Compound; Case; Theory; Remark; Density of states within about 0.2 eV of the Fermi level [states/eV per atom]
Cu; (110) face, d_slab = 6.3 Å; DFT (PBEsol); doubtful; 0.281